First-principles data

## wurtzite ZnO in P63mc, Ag on Zn's site, net spin 2 μB at charge +1 and 1 μB at charge 0
r²SCAN results
remark: one charge would lose its carrier to a band; such values missed their lab check
relaxation energy in charge state 0, from the equilibrium geometry of charge state +1: 0.27 eV

## amorphous oxide with a metal composition of In:Ga:Zn = 5:1:6, In atom (bonded to 6 O; 2.51 Å from the defect) at interstitial H (charge +1; as a hydroxyl; nearest metals Zn at 2.4 Å, Zn at 2.5 Å, In at 2.5 Å, Zn at 2.5 Å and Ga at 2.6 Å)
r²SCAN results
remark: not checked against measurements; a learned potential made the glass; without the cell's charged background, about 0.2 eV higher per unit of positive charge; with the core hole its sign may differ
initial-state In 1s core-level binding energy shift relative to the In average in the defect-free film: 0.27 eV
defect-induced initial-state shift in the In 1s binding energy of the same atom: 0.20 eV

## NH2N* → NHN* + H* on N/Ti-terminated TiN(100)
harmonic transition-state theory on optB88-vdW//rev-vdW-DF2 results
remark: the same calculation in rev-vdW-DF2 missed its lab check on barriers
200 °C forward rate constant, log10(k/s⁻¹): 3.1
300 °C forward rate constant, log10(k/s⁻¹): 4.7
400 °C forward rate constant, log10(k/s⁻¹): 5.9
log10 of the reverse rate coefficient in s⁻¹ per surface site at 300 °C, for unit coverages of the reacting species: 4.9

## pristine CoSi2(111) terminated by a complete Si–Co–Si triple layer, F atom (bonded to Si of the surface; one of 3 alike) of reacted SF6 (split into F3S (on Co) and 3 × F (on Si)), coverage 0.91 per nm²
r2SCAN on r2SCAN+rVV10 geometries results
remark: other products may be lower
Bader atomic charge q(F) in the electronic ground state: -0.86 e
Bader atomic charge q(F) in the core-hole final state, hole charge counted: -0.09 e
ΔN_Bader of the adsorbate (core-hole state minus ground state, overestimates charge transfer): 0.38
initial-state F 1s CLS range over like atoms (max − min): 0.05 eV

## wurtzite AlN in P63mc, interstitial Ta, charge +5, no free-carrier scattering, 1e20 defects/cm³, averaged over directions
r2SCAN + T-matrix and Boltzmann transport results
remark: this method missed its lab check on dopants that give free carriers; the defect's scattering is probably a little low
lattice thermal conductivity κ_L at 200 K: 90.0 W/mK
lattice thermal conductivity κ_L at 400 K: 61.4 W/mK
lattice thermal conductivity κ_L at 600 K: 49.5 W/mK

## reaction MoH2(Cp)* → MoH(Cp)* + H* on Si-terminated tetragonal MoSi2(112)
rev-vdW-DF2 results
d(Mo–H) at the transition state for the bond being cleaved: 2.21 Å
ν‡ (magnitude of the imaginary frequency, fixed slab): 363 cm-1
net Bader charge on the adsorbate in the activated complex: -0.26 e

## GaSb in F-43m, no. 216, substitutional In solute on the Ga site at a coherent (111) twin boundary, a rotation twin, charge 0
PBEsol on r2SCAN geometries results
remark: not checked against measurements
E_seg at the site nearest the fault plane, negative for binding: -0.019 eV

## β-Si3N4(0001) with NH2 and NH coverages of 6.0 and 6.0 nm⁻², etch step (*N)2SnF2 + HF(g) + H2O(g) → (*N)SnF3···*NH + H2O(g) (HF adding across the Sn-N back bond, with H2O as the proton's relay; once the site has reacted with 1 HF; Sn in place of the reacting Si atom; the site also has a dative bond to *NH2), 1.50 nm² cell
r2SCAN+rVV10 results
remark: charges from the smooth valence density
Bader charge on the reacting Sn in the TS: 2.48 e
Bader charge on the reacting N in the TS: -2.06 e
Bader charge on the reacting F in the TS: -0.78 e
Bader charge on the reacting O in the TS: -1.30 e

## LiPd2Sn in Fm-3m, no. 225
LAK results
remark: not checked against measurements; the lattice has imaginary phonons at 295 K in one or more functionals
Sharvin conductance per unit area through the (001) plane: 0.907 ×10¹⁵ S/m²
Sharvin conductance per unit area through the (110) plane: 0.899 ×10¹⁵ S/m²
Sharvin conductance per unit area through the (111) plane: 0.919 ×10¹⁵ S/m²
orientation-averaged ballistic conductance per unit area: 0.907 ×10¹⁵ S/m²

## low-density amorphous InGaZnO4 (5.24 g/cm³), Ga atom (bonded to 4 O at 1.77 to 1.93 Å), defect-free, quenched sample 1
r²SCAN results
remark: such values missed their lab check; a learned potential made the glass; the sign means little, as η is near 1
C_Q (e²qQ/h) of ⁷¹Ga: 22.2 MHz
EFG asymmetry parameter η: 0.91

## H grain-boundary diffusion in fcc Rh along the Σ5 (310)[001] symmetric tilt boundary
r²SCAN results
remark: this method missed its lab check
energy of substitutional H above the most favourable H configuration there: 1.18 eV
energy of H in the interstitial position above its ground-state configuration there: 0.00 eV

## ZrO2:Nd (Pca2₁, 6.25% cation-site substitution, 1.56% of O sites vacant for charge balance), stress-free, one quasi-random Zr30Nd2O63 cell, uniform polarization reversal with oxygen crossing the cation planes, through Pbcm
DFT-LDA results
remark: not checked against measurements
ferroelectric switching barrier: 126.1 meV per formula unit
reaction energy of polarization switching, E_final − E_initial, without dopant rearrangement: 3.6 meV per formula unit
half of the polarisation reversal 2P_s along the c-axis: 66.0 μC/cm²

## ZrO2:Er (Pca2₁, 6.25% cation-site substitution, 1.56% of O sites vacant for charge balance), stress-free, one quasi-random Zr30Er2O63 cell
HSE results
remark: not checked against measurements
isotropic aggregate bulk modulus, (K_V + K_R)/2: 203 GPa
Hill-averaged shear modulus: 99 GPa

## clean Cu(111) surface, tetrakis(dimethylamido)zirconium adsorbed on a full inhibitor layer of acetylacetone (enol) (bound by Hacac → C5H7O2* + ½ H2; 2.7 per nm²), 1.48 nm² cell, gas at 10 Pa
transition-state theory on optB88-vdW//r2SCAN+rVV10 results
remark: not checked against measurements; with estimated vibrations
log10(θ) at adsorption-desorption equilibrium for the intact molecule, 250 °C, reactions ignored: -7.3

## an isolated pair of neutral As and Br atoms, lowest electronic state found, head-on collision, by centre-of-mass energy
scalar-relativistic LDA results
remark: not checked against measurements
turning-point distance for a collision energy of 1 eV: 1.744 Å
turning-point distance for a collision energy of 3 eV: 1.679 Å
turning-point distance for a collision energy of 10 eV: 1.536 Å
turning-point distance for a collision energy of 30 eV: 1.335 Å
turning-point distance for a collision energy of 100 eV: 1.064 Å
turning-point distance for a collision energy of 300 eV: 0.822 Å

## isolated neutral He–F diatomic system, lowest electronic state found, classical scattering by the repulsive part of the potential, by centre-of-mass energy
scalar-relativistic r2SCAN results
remark: not checked against measurements
MTCS at 100 eV: 0.595 Å²
MTCS at 300 eV: 0.272 Å²
MTCS at 1000 eV: 0.0911 Å²
MTCS at 3000 eV: 0.0245 Å²